When interstitial In near the interface of amorphous Al2O3 on amorphous InGa3Zn2O8 (1.7 Å into the amorphous InGa3Zn2O8 from interface 1, bonded to 5 O at charge +3, bonded to 3 O + 1 Zn at charge +1) is calculated with HISS (remark: one site in one model; the glass itself may hold the carrier; includes a wider rearrangement of the stack; not converged with the cell's size; the same calculation in HSE06 missed its lab check), the (+3/+1) charge transition level above the VBM of amorphous InGa$_{3}$Zn$_{2}$O$_{8}$ is 3.29 eV.
When Sn on Ga's site near the interface of amorphous HfO2 on amorphous InGa3Zn2O8 (0.4 Å into the amorphous InGa3Zn2O8 from interface 2, at a site bonded to 4 O) is calculated with DFT-HSE06 (remark: one site in one model; one charge is only metastable; the glass itself may hold the carrier; not converged with the cell's size; this method missed its lab check), the (+1/-1) charge transition level above the VBM of amorphous InGa$_{3}$Zn$_{2}$O$_{8}$ is 3.14 eV, the (+1/-1) charge transition level below the CBM of amorphous InGa$_{3}$Zn$_{2}$O$_{8}$ is -0.28 eV, the (+1/-1) charge transition level above the VBM of amorphous HfO$_{2}$ is 3.06 eV, the (+1/-1) charge transition level below the CBM of amorphous HfO$_{2}$ is 2.49 eV, the (0/-1) charge transition level above the VBM of amorphous InGa$_{3}$Zn$_{2}$O$_{8}$ is 2.90 eV and the (0/-1) charge transition level below the CBM of amorphous InGa$_{3}$Zn$_{2}$O$_{8}$ is -0.04 eV.